BaCrSb2 [I4/mmm, #139], at a pressure of 4 GPa
functional: DFT-PBE
mean density of states in a window of roughly ±0.2 eV centred on EF: 0.709 states/eV per atom
maximum spin magnetic moment on a single atom: 3.115 μB

HfSe4Ta [C2/m, #12], keeping the HfVSe4 lattice
functional: optB86b-vdW
mean density of states in a window of roughly ±0.2 eV centred on EF: 0.349 states/eV per atom

CN3Nb2Ti2 [Cmmm, #65], -2.25% strain applied along the [001] axis
functional: DFT-PBE
mean density of states in a window of roughly ±0.2 eV centred on EF: 0.401 states/eV per atom
energy difference ΔE with respect to the unstrained lattice: 6.570 meV/atom
uniaxial tensile stress (negative in compression): -9.085 GPa

HgMnTe2 [R3m, #160]
functional: DFT-PBEsol
remark: not the ground state; doubtful
mean density of states in a window of roughly ±0.2 eV centred on EF: 0.089 states/eV per atom
near-EF spin polarization: -4.77 %